RhCl3* + B* → RhCl2* + BCl* on Rh(111) (23.8 B/nm² precoverage), simulation cell of 1.01 nm² in the surface plane
functional: harmonic transition-state theory on optB88-vdW//rev-vdW-DF2
remark: the same calculation in rev-vdW-DF2 missed its lab check on clean surfaces' barriers; the surface itself rearranges; the layer rearranges into a lower form than its reference; an adsorbed state may be short-lived; it may split as it lands; the layer has a lower arrangement that the search missed; the barrier may be too high, as the path starts above the reactants' lowest state; may be too fast, as any rise to the separated fragments isn't counted
lg(k_f/s⁻¹) at 200 °C, site-normalised, unit coverages: -2.9
lg(k_f/s⁻¹) at 300 °C, site-normalised, unit coverages: -0.2
lg(k_f/s⁻¹) at 400 °C, site-normalised, unit coverages: 1.6